Crystal, Symmetry, System, Functional, Remark, Substitution energy E_sub [eV]
Cd3Hg4STe6, P1, "In substituting for Hg (site 2 of 4), 1 in 8", DFT-r2SCAN, -, 0.0
CuNa5O2S, P4/mmm, "magnesium on the copper site (MgCu), substituted fraction x = 1/4", WC, doubtful: it includes the strain energy of another functional's geometry, -0.6
chalcopyrite-type P2SiZn, -, "chlorine on the phosphorus site (ClP), substituted fraction x = 1/16", DFT-PBEsol, -, 1.4
Ba4GeTeI2, P2/m, "Si substituting for Ge, 1 in 4", PBEsol+D3(BJ), doubtful: it includes the strain energy of another functional's geometry, 0.6
SrO2, Cmcm, "Y substituting for Sr, 1 in 12", r²SCAN+D3(BJ), -, -1.9
N3V4, I4/mmm, "iron on the vanadium site (Fe_V) (5-fold site), substituted fraction x = 1/20", r²SCAN+rVV10, doubtful, 2.0
As4Au3Ba2Cu, C222, "cadmium on the gold site (CdAu) (5-fold site), substituted fraction x = 1/9", DFT-r2SCAN, -, 0.2
In3Te4, R-3m, "Sn substituting for In (site 1 of 2), 1 in 12", rVV10, doubtful, 0.1